Compound  System  Method  Remark  Result
dissociation of Al(acac)* into Al* and acac* on Mo(321)  acac: acetylacetonate  RPBE//rev-vdW-DF2  this method puts whole depositions too far uphill  reaction energy (each species adsorbed separately) 0.15 eV
a-Si3N4 slab terminated by NH2 (4.3 nm⁻²) and NH (4.3 nm⁻²)  reaction C11H19O2* + H2 → Hthd + H* at a full inhibitor layer of 2,2,6,6-tetramethyl-3,5-heptanedione (enol) (bound by Hthd + NH2* → C11H19O2* + NH3; 1.7 per nm²), 1.16 nm² supercell, gas pressure 10 Pa  transition-state theory on HSE06-D3(BJ)//r2SCAN+rVV10  r2SCAN+rVV10 missed its lab check on layers' densities and losses; crowded by its periodic images; its edge-sharing tetrahedra may be unusually reactive; one patch of a glass that a learned potential made; the slab has a lower form  log10 of the reverse rate constant in s⁻¹ (250 °C) -2.9; log10 of the reaction probability per collision (250 °C) -22.3